Computed values

Formula, Case, Method, Remark, Result
In-Ga-O in the amorphous phase (In:Ga at. ratio 1:1), "O atom (neighbours Ga at 1.83 Å (which has 4 O), Ga at 1.83 Å (4 O), In at 2.27 Å (6 O)), quenched sample no. 3, free of defects, convolved with a 1 eV broadening function, energies calibrated on the observed peak of ZnO", LAK with a full core hole on r2SCAN geometries, not checked against measurements; a learned potential made the glass, "O K-edge σ_abs at peak 1 of 3 1.01 Mb; O K-edge absorption cross section at the 2nd of 3 peaks 0.79 Mb; σ_peak (O K-edge XAS, peak 3 of 3) 0.81 Mb"
surface reaction CCC(C)CCHC(C)O_ads → CCC(C)CCHCO_ads + C_ads over Ru(10-11), -, optB88-vdW//rev-vdW-DF2, not checked against measurements, reaction energy at infinite separation of the adsorbed species -0.54 eV
attack of HCl in water that splits the In–O bond of the anionic indium silicate model cluster [In(OH)3–OSi(OH)3]⁻, "route starting with metal binding of the new group, in 1 M pre-associated etchant with 3 extra explicit solvent waters", B3LYP-D4/C-PCM, "this method missed its lab check; the metal has fewer neighbors than in many solids, so may react far more easily than its film; the metal may hold too few waters; ωB97M-V's barriers on metals are below measured ones; forms with a further bridge, which can be much lower, were left out", ΔG at 25 °C from the lower to the upper of the two points defining the ωB97M-V barrier 28.4 kJ mol⁻¹
bixbyite indium sesquioxide, "In-site vanadium, In site with C2 symmetry, charge state +2, free-carrier scattering neglected, defect concentration 1 × 10²⁰ cm⁻³", r2SCAN + T-matrix and Boltzmann transport, this method missed its lab check on dopants that give free carriers; the defect's scattering is probably a little low, LTC at 300 K with the defect modelled solely by changes in interatomic force constants 11.2 W m-1 K-1
surface reaction HCOOH_ads → CHOH_ads + O_ads on Mo(110) with 5.3 × 10¹⁴ cm⁻² of preadsorbed Br, 1.12 nm² surface supercell, RPBE//rev-vdW-DF2, "not checked against measurements; the layer rearranges into a higher form than its reference, and a lower one may exist; an adsorbed state may be short-lived", reaction energy at infinite separation of the adsorbed species -0.87 eV
IrCl2⁺ formation from gas-phase IrCl2Br (e⁻ + IrCl2Br → IrCl2⁺ + Br + 2e⁻), -, B2GP-PLYP-D3(BJ)//ωB97X-D3(BJ), not checked against measurements, 0 K thermochemical threshold energy 11.99 eV
amorphous Al2O3 with 7.2 OH/nm², "reaction O-H* + MoO2Cl2 → O-MoO2Cl* + HCl at a full inhibitor layer of methanethiol (bound by MeSH + OH* → CH3S* + H2O; 4.5 per nm²), 1.11 nm² surface unit cell", r2SCAN+rVV10, not checked against measurements; one patch of a glass that a learned potential made; the slab has a lower form, "transition-state energy referenced to the reactants at infinite separation 0.27 eV; energy barrier with respect to the adsorbed state 1.40 eV; reaction energy with the products still adsorbed, referenced to the separated reactants -0.47 eV; overall reaction energy, separated reactants to separated products -0.15 eV"
gas-phase reaction LaCl3(C2H4) → LaCl3 + C2H4, -, r2SCAN-D4//PBE0-D3(BJ), not checked against measurements, bond dissociation enthalpy (BDE) at 298 K 58.5 kJ mol⁻¹